Calculated properties

r²SCAN, averaged at 300 K gives TaNbSe2Cl2 (Pmn21, no. 31) a mean hole mass of 0.76 mₑ.

DFT (r2SCAN) gives CsPd5BiS2 (P4/mmm, no. 123) a net magnetic moment of 0.0 μB per atom.

DFT (r2SCAN) gives MgNiPb (Pnma, no. 62) a net magnetic moment of 0.0 μB per atom.

DFT-PBEsol predicts that Zr2Nb2MoAl (Cmcm) has a density of 7.36 g/cm³ and a states at Fermi level of 1.10 per eV per atom.